With r²SCAN, we obtain for Ba2Pd2Pb (P4/mbm, No. 127) a net magnetic moment μ of 0.00 μ_B/atom.
Calculations on Fe3CrO6 (Cm, No. 8) with r²SCAN yield a crystallographic density Dx of 4.86 g/cm3, an energy relative to competing phases of 40 meV/atom and an E_coh per atom of 5.29 eV per atom.
Calculations on Rb2MgSnO4 (Pnnm, No. 58) with r2SCAN+rVV10 yield a K0 of 102 GPa.
Calculations on NaTlO2 (R-3m, No. 166) with r2SCAN+rVV10 yield a formation energy of -1.27 eV per atom.
With r²SCAN, we obtain for CsSbBr6 (R-3m, No. 166) an ε∞ (r2SCAN) of 4.15.
Calculations on Na2ZrSi4O11 (C2/c) with r²SCAN yield a calculated Eg^dir of 5.37 eV.
With r²SCAN, we obtain for NaLi3CrO5 (P-1) an ε∞ (r2SCAN) of 4.10.
With r2SCAN+U, we obtain for lithium cobalt phosphate (P2_1, No. 4) an energy relative to competing phases of 19 meV/atom.
Calculations on Mg2VO3 (P-3m1) with r²SCAN yield a crystallographic density Dx of 4.32 g/cm3, an energy relative to competing phases of 7 meV/atom and an E_coh per atom of 5.49 eV per atom.
Calculations on ScRhB4 (Cmmm, No. 65) with GGA-PBE yield a formation energy of -0.61 eV per atom.
With r²SCAN, we obtain for Rh4TlAs3 (Imm2, No. 44) a net magnetic moment μ of 0.00 μ_B/atom.
Calculations on UTaO5 (Pma2, No. 28) with r2SCAN+rVV10 yield a volume per atom of 14.0 Å³ per atom.
With r2SCAN+U+rVV10, we obtain for Pb2MnVO6 (Cm, No. 8) a net magnetic moment μ of 0.00 μ_B/atom.
Calculations on Na3GdMn2O6 (P-1, No. 2) with GGA-PBEsol yield a crystallographic density Dx of 5.00 g/cm3.
With PBEsol+DMFT at 600 K with a fixed double counting, paramagnetic, we obtain for AlB2-type MnB2 (P6/mmm) a DMFT bandgap Eg in the PM phase of 0.0 eV, a largest unscreened (instantaneous) local moment along one axis within DMFT of 2.53 μB and a max. long-lived local moment mz (DMFT, PM phase) of 1.9 μB. As measured, it has a band gap of 0 eV (a metal, no gap).
Calculations on Na2AgTaSe4 (P-42m) with r2SCAN+rVV10 yield a net magnetic moment μ of 0.00 μ_B/atom.